DFT results

optB88-vdW predicts that AuRhO<sub>2</sub> (space group R-3m, no. 166) has a V/N of 13 Å3/atom.

DFT-r2SCAN gives Ca<sub>2</sub>LuS<sub>3</sub> (space group P-3m1, no. 164) a V/N of 22 Å3/atom.

OFR2 predicts that TaW<sub>2</sub>MoAs<sub>4</sub> (space group Amm2, no. 38) has a V/N of 16 Å3/atom.

HSE06+D3(BJ) predicts that ZrSn2S4Se2 (space group P3m1) has a V/N of 22 Å3/atom.

DFT-r2SCAN gives V2Ir3Al (space group P4/mmm) a V/N of 14 Å3/atom.

DFT-PBEsol gives D019 Ti<sub>3</sub>In a V/N of 17 Å3/atom.

DFT-r2SCAN gives AlB<sub>4</sub>N<sub>5</sub> (space group I-4m2, no. 119) (under uniaxial strain of +1% in the [110] direction) a V/N of 7 Å3/atom.

DFT-PBEsol predicts that Cs<sub>3</sub>RbTe<sub>2</sub> (space group P-4m2, no. 115) ((001)-plane biaxial strain: +1.5%) has a V/N of 56 Å3/atom.

rSCAN predicts that Li<sub>2</sub>Be<sub>2</sub>PAs (space group P-6m2, no. 187) has a V/N of 15 Å3/atom.

DFT-HSE06 gives PbZn<sub>3</sub>S<sub>2</sub>Se<sub>2</sub> (space group Cmm2, no. 35) a V/N of 24 Å3/atom.

revM06 predicts that kesterite Cu<sub>2</sub>ZnGeTe<sub>4</sub> ((001)-plane biaxial strain: -1.5%) has a V/N of 27 Å3/atom.

DFT-PBEsol predicts that BeZnSe<sub>2</sub> (space group I-42d, no. 122) has a V/N of 19 Å3/atom.